First-principles data

When Ca4BiSe2I [I4/mmm] is calculated with GGA-PBEsol, the electron effective mass is 0.30 electron masses.
We ran GGA-PBEsol on YInCO [P63mc] and found that its electron effective mass is 0.27 electron masses.
When Bi7SbO12 [P1] is calculated with r2SCAN+D3(BJ), the electron effective mass is 0.58 electron masses.
We ran TM on Ag2Hf2NbPO10 [C2] and found that its electron effective mass is 0.50 electron masses.
We ran r2SCAN meta-GGA on Sr2AuO2Cl [R-3m] and found that its electron effective mass is 0.63 electron masses.
We ran GGA-PBEsol on Ag2Al2SeS3 [C2] and found that its electron effective mass is 0.19 electron masses.
When BaZnOTe [P3m1] is calculated with mTASK, the electron effective mass is 0.21 electron masses.
We ran r2SCAN meta-GGA on Ga2SSe2 [Imm2] and found that its electron effective mass is 0.20 electron masses.
We ran GGA-PBEsol on K3Ag3P2 [R-3m] and found that its electron effective mass is 0.28 electron masses.
We ran GGA-PBEsol on LiBa2AgAs2 [P-6m2] (remark: doubtful) and found that its electron effective mass is 0.06 electron masses.
When InScB2N4 [I-42m] is calculated with GGA-PBEsol, the electron effective mass is 0.64 electron masses.
We ran r2SCAN meta-GGA on In3Al2P4Sb [R3m] and found that its electron effective mass is 0.11 electron masses.
We ran rVV10 on ZnAsSe2S [P-1] and found that its electron effective mass is 0.13 electron masses.
When RbKTl2Ag4Te4 [C2/m] is calculated with GGA-PBEsol (remark: doubtful: the gap is so narrow that the bands may be inverted), the electron effective mass is 0.05 electron masses.
When CaZnPH [R-3m] is calculated with r2SCAN meta-GGA, the electron effective mass is 0.43 electron masses.
We ran LDA (VWN) on CaGeTeSe [P2/m] and found that its electron effective mass is 0.20 electron masses.
When MgZn2Se3 [Pmn21] is calculated with r2SCAN meta-GGA, the electron effective mass is 0.16 electron masses.
When KBeAs [P-6m2] is calculated with vdW-DF2, the electron effective mass is 0.24 electron masses.
We ran HSE06 hybrid DFT on Rb2NaAsBr2Cl4 [I4/mmm] and found that its electron effective mass is 0.50 electron masses.
When Cs4OCl2 [I4/mmm] is calculated with N12, the electron effective mass is 0.46 electron masses.
We ran r2SCAN+rVV10 on Sn5PbO8 [P-1] and found that its electron effective mass is 1.09 electron masses.
We ran rMS-RPBEl on Ga2BP3 [Imm2] and found that its electron effective mass is 0.34 electron masses.
When Ba2Ca2Ag4AsP3 [Cm] is calculated with r2SCAN meta-GGA (remark: doubtful: the gap is so narrow that the bands may be inverted), the electron effective mass is 0.62 electron masses.
We ran r2SCAN meta-GGA on NaAg2InCl6 [R3] and found that its electron effective mass is 0.42 electron masses.